SiO2 on Si0.75Ge0.25(001) strained to Si, Si dangling bond (backed by two Si and one Ge, a model of the Pb1 centre) with added Br near the interface, 1.0 Å into the Si0.75Ge0.25 from interface 1 by r²SCAN (remark: one site in one model; shallow levels aren't counted; a lower structure may be missing; its depth differs with its charge) -> defect charge q stable over the whole Si0.75Ge0.25 bandgap 0.00 e